First-principles data

rhombohedral Zn₄MgSeTe₄ [R3m, No. 160]; r2SCAN meta-GGA; cell length a: 4.305 angstrom; c: 52.99 angstrom; crystallographic density D_x: 5.127 g/cm³; average nearest-neighbor distance ⟨d_NN⟩: 2.606 angstrom; minimum first-shell coordination distance d_min of Te: 2.640 angstrom; longest Te bond length in the first coordination shell: 2.796 angstrom